VNaTeO₅ (P2₁/c, no. 14) / r2SCAN shifted to the HSE06 gap / n(0): 2.03 / optical permittivity ε_opt: 4.11 / refractive index at 589 nm: 2.09 / optical birefringence (λ → ∞): 0.076 / birefringence at 589 nm: 0.075 / Abbe number Vd: 23
C₁₉H₁₂N₂O₂S (P1̄, no. 2) / r2SCAN+rVV10 shifted to the HSE06 gap / n(0): 2.07 / optical permittivity ε_opt: 4.27 / refractive index at 589 nm: 2.38 / optical birefringence (λ → ∞): 0.812 / birefringence at 589 nm: 1.357 / direct absorption onset at α = 1 μm⁻¹: 2.43 eV
Tl2CdMnBr6 (R-3) / r2SCAN+U+rVV10 shifted to the HSE06 gap / n(0): 2.10 / optical permittivity ε_opt: 4.42 / refractive index at 589 nm: 2.18 / optical birefringence (λ → ∞): 0.043 / birefringence at 589 nm: 0.048 / Abbe number Vd: 18
LaLi₂IO₆ (R3̄, no. 148) / r2SCAN shifted to the HSE06 gap / n(0): 1.82 / optical permittivity ε_opt: 3.33 / refractive index at 589 nm: 1.85 / optical birefringence (λ → ∞): 0.052 / birefringence at 589 nm: 0.056 / Abbe number Vd: 45
BiH₄Cl (P2₁/m, no. 11) / r2SCAN+rVV10 shifted to the HSE06 gap / n(0): 2.75 / optical permittivity ε_opt: 7.55 / refractive index at 589 nm: 2.52 / optical birefringence (λ → ∞): 1.273 / birefringence at 589 nm: 0.992 / direct absorption onset at α = 1 μm⁻¹: 0.84 eV
C6H5NO7PbS (P-1) / r2SCAN+rVV10 shifted to the HSE06 gap / n(0): 1.95 / optical permittivity ε_opt: 3.79 / refractive index at 589 nm: 2.08 / optical birefringence (λ → ∞): 0.591 / birefringence at 589 nm: 0.850 / direct absorption onset at α = 1 μm⁻¹: 2.99 eV
C₂Cl₆ (Pnma, no. 62) / r2SCAN+rVV10 shifted to the HSE06 gap / n(0): 1.76 / optical permittivity ε_opt: 3.11 / refractive index at 589 nm: 1.79 / optical birefringence (λ → ∞): 0.126 / birefringence at 589 nm: 0.134 / Abbe number Vd: 49
Sr₃SeO₆ (P2₁/c, no. 14) / r2SCAN shifted to the HSE06 gap / n(0): 1.84 / optical permittivity ε_opt: 3.39 / refractive index at 589 nm: 1.87 / optical birefringence (λ → ∞): 0.008 / birefringence at 589 nm: 0.009 / Abbe number Vd: 49
AlTiO3 (P1) / r2SCAN+U shifted to the HSE06 gap / n(0): 2.10 / optical permittivity ε_opt: 4.43 / refractive index at 589 nm: 2.29 / optical birefringence (λ → ∞): 0.278 / birefringence at 589 nm: 0.565 / direct absorption onset at α = 1 μm⁻¹: 2.36 eV
CaSrAsCl (R3m, no. 160) / r2SCAN+rVV10 shifted to the HSE06 gap / n(0): 2.34 / optical permittivity ε_opt: 5.47 / refractive index at 589 nm: 2.74 / optical birefringence (λ → ∞): 0.035 / birefringence at 589 nm: 0.247 / direct absorption onset at α = 1 μm⁻¹: 2.18 eV
AcPbO₂Cl (I4mm, no. 107) / r2SCAN+rVV10 shifted to the HSE06 gap / n(0): 2.08 / optical permittivity ε_opt: 4.34 / refractive index at 589 nm: 2.14 / optical birefringence (λ → ∞): 0.033 / birefringence at 589 nm: 0.029 / Abbe number Vd: 25
RbPmSe2 (R-3m) / r2SCAN+rVV10 shifted to the HSE06 gap / n(0): 2.27 / optical permittivity ε_opt: 5.16 / refractive index at 589 nm: 2.43 / optical birefringence (λ → ∞): 0.121 / birefringence at 589 nm: 0.169 / Abbe number Vd: 10